Computed values

According to r2SCAN+rVV10, 4H-NbSe₂ (space group P-6m2) has a vibrational free energy (50 K) of 32 meV/atom, a vibrational free energy (100 K) of 29 meV/atom, a vibrational free energy (200 K) of 12 meV/atom, a vibrational free energy (298 K) of -17 meV/atom, a vibrational free energy (600 K) of -146 meV/atom and a vibrational free energy (1000 K) of -376 meV/atom.